Calculated properties

1. trigonal AlGa2In3N6 (space group P3m1, #156): PET-OMat-S (machine-learned potential) stiffness matrix element C44 63.26 GPa
2. Pb2SnTiO6 (space group P4mm): PBE ΔE_f -1.85 eV per atom
3. orthorhombic PbZrSr2O6 (space group Pmm2, #25): HSE06 theoretical VBM–CBM gap 2.31 eV
4. fluorite-type CoSi2 (space group Fm-3m), +0.8% biaxial strain in the (001) plane: PBEsol theoretical VBM–CBM gap 0.00 eV